the reaction SiH3N(CH3)2* → N(CH3)2* + SiH3* on Si-terminated MnP-type RhSi(011) (axes b < a < c) precovered with 3.8 N(CH3)2 per nm² (slab cell with a surface area of 1.58 nm²) was studied in RPBE//rev-vdW-DF2 (remark: the layer rearranges into a higher form than its reference, and a lower one may exist; any barrier to entering the layer is left out; only an estimate, as no saddle converged), where its Ea,app (from the gas-phase reactant) equals 1.99 eV.

The Ga impurity on the (110) surface of cubic molybdenum (Im3̄m) ((5 4 1̄) vicinal slab, no reconstruction, steps ∥ [11̄1], terraces 11.5 Å across, 1 Ga/8.1 Å of step, Ga-for-Mo substitution in the surface layer at the step foot) was studied in GGA-PBEsol, where its vertical distance above the unrelaxed step edge equals -2.01 angstrom, its lateral position relative to the bulk-terminated step edge (lower-terrace side positive) equals 1.46 angstrom and its minimum Ga-Mo distance equals 2.69 angstrom.

Within ωB97M-V/SMD//B3LYP-D4, the intermediate in the aqueous cleavage of the Si-C bond of Si(OH)3-CH2SiH3 (a cluster model of SiC or SiCO) by water (6 further explicit waters, in pure water, associative path; at this point: adduct) is found to have a WBI(Si–C_leaving) of 0.76, an IAO-derived charge of the silicon center of 1.78 e and an IAO charge q(C) of the leaving atom of -1.11 e.

Within r2SCAN on r2SCAN+rVV10 geometries, reacted MoO2Cl2 (split into ClHMoO3 (with OH from the slab, with no bond to the surface) and Cl (on Zn)) on hydroxylated wurtzite ZnO(101̄0) slab with surface densities of 3.0 terminal OH, 3.0 bridging OH and 3.0 H₂O per nm² (surface coverage 0.75 nm⁻²) (remark: other products may be lower) is found to have an adsorption-induced vacuum level shift ΔE_vac (relative to the surface without adsorbate) of 0.70 eV.

Within r2SCAN+rVV10, the Pt(111)/wz-Al₀.₆₇Sc₀.₃₃N(0001)/Pt(111) heterostructure under short-circuit conditions (8 cation planes thick, ordered alloy with zigzag chains of the rarer cation, fcc Pt strained to fit the film, abrupt single-domain model, with W in place of the metal of the electrode's first plane at its top interface, polarized away from the top interface, at the interface that the polarization points toward) (remark: not checked against measurements) is found to have an areal number density of film Al to electrode Pt contacts of 7.2 per nm², a closest Al(film)···Pt(electrode) contact of 2.50 angstrom, a mean contact distance between the film's aluminum and the electrode's platinum atoms of 2.53 angstrom, an areal number density of film Sc to electrode Pt contacts of 14.5 per nm², a closest Sc(film)···Pt(electrode) contact of 2.70 angstrom and a mean contact distance between the film's scandium and the electrode's platinum atoms of 3.11 angstrom.

Within PBEsol on HSE06 geometries, an Y dopant on an Al site neighboring a Hf dopant on an Al site in wurtzite aluminum nitride (P6₃mc) (charge 0, spin 1/2, about C1 symmetry, nucleus: Al with 4 N at 1.88 to 1.89 Å, 5.31 Å from the atom with the most spin) is found to have an aluminum-27 nuclear quadrupole coupling eQV_zz/h of 1.65 MHz and a spin density integrated over the atom's Voronoi cell of 0.008 electrons.

Within RPBE//r2SCAN+rVV10, the etch step CH2F2(g) → CH2F (on 1 P) + F (on 1 In) (CH2F2 breaking its C-F bond) on bare (110) facet of InP (1.47 nm² slab cell) (remark: not checked against measurements) is found to have an initial-state adsorption energy E_ads (negative values indicate binding) of 0.04 eV and a ΔE_rxn (separated reactants → product) of -0.56 eV.

Rh(acac)3(ads) on Rh(111) at a precoverage of 11.4 Al nm⁻² (1.57 nm² cell, acac: acetylacetonate) was studied in rev-vdW-DF2 (remark: this method missed its lab check on clean surfaces; the surface itself rearranges; the layer has a lower arrangement that the search missed; the search may have missed a lower arrangement of the layer), where its adsorption energy E_ads (negative = bound) equals -3.46 eV and its change in adsorbate binding energy from the clean surface (positive = weakened, negative = strengthened) equals -1.02 eV.

polar orthorhombic (Pca21) HfO2 with Sr on 6.25% of the cation sites and compensating vacancies on 3.12% of the O sites (clamped to the polar phase's (001) plane at 0% biaxial strain, in its own lowest orientation, one quasi-random Hf30Sr2O62 cell) was studied in r2SCAN+rVV10, where its Q_Bader(Sr), mean equals 1.59 e, its Q_Bader(Hf), mean equals 2.72 e and its Q_Bader(O), mean equals -1.37 e.

Within RPBE//rev-vdW-DF2, CHCHCHCHCH* dissociation to CHCHCCHCH* + H* on the CoSi₂(110) surface exposing both Co and Si is found to have an activation barrier relative to the adsorbed reactant of 0.61 eV.

A Cu interstitial defect in hafnon (hafnium orthosilicate) was studied in r²SCAN, where its shortest Cu–O bond length, q = +3 equals 1.81 angstrom, its shortest Cu–O bond length, q = +2 equals 1.86 angstrom and its shortest Cu–O bond length, q = -1 equals 2.08 angstrom.

the protonolysis reaction RhCl(PF₃)₂(g) + H₂O₂(g) → Rh(OOH)(PF₃)₂(g) + HCl(g) was studied in ωB97X-D3(BJ), where its ΔS_rxn at 298 K and 1 bar equals -26.9 J/(mol K) and its zero-point vibrational energy contribution to the heat of reaction equals -8.0 kJ/mol.

a Pbcn ZrO₂ (101) slab in vacuum (5 cation layers) (indices defined for lattice constants 5.0, 5.6, 5.2 Å, nothing adsorbed) was studied in PBEsol on r2SCAN+rVV10 geometries (remark: not checked against measurements; the Pbcn crystal isn't quite a minimum; it may have no barrier to the lower form; only metastable), where its E_surf (mean of both faces) equals 1.5 J/m2 and its vacuum-level difference ΔE_vac between the two sides (absolute value) equals 0.34 eV.

Within r2SCAN+rVV10, the etch step (*C)3Si• + F2(g) → (*C)3SiF + F(g) (the dangling bond taking F from F2) on 4H-SiC(0001), with one H on each top Si atom (0.98 nm² cell) (remark: on the hexagonally stacked one of this polytype's two terraces; other bonds change too) is found to have a zero-point correction ΔE_ZPE to the energy of reaction from isolated reactants to isolated products of 0.02 eV.

A Pd substitutional in diamond (carbon) (charge 0, spin 1, about C3v symmetry, nucleus: Pd with 7 C at 1.85 to 2.50 Å, part of the defect and with the most spin) was studied in DD-PBE0 on HSE06 geometries (remark: transition-metal guests' couplings missed their lab check; the orbital term is left out, and may be large), where its ¹⁰⁵Pd axial hyperfine constant b (with A∥ = a + 2b) equals 29.1 MHz.

Within GGA-PBEsol, the band of the twist of NH2 bonded to Hf and Si (mixed with the wag of NH2 bonded to Hf and Si; rock of CH3 bonded to N; one mode per cell) at the reacting site after the step N-H* + Hf(NMe2)4 → N-Hf(NMe2)3* + HNMe2 on β-Si₃N₄(101̄0) with 4.5 NH₂/nm² and 4.5 NH/nm² (1.3 nm² per periodic cell) (remark: not checked against measurements; the product may have lower forms) is found to have an infrared band strength per cell for out-of-plane polarisation of 20 km/mol.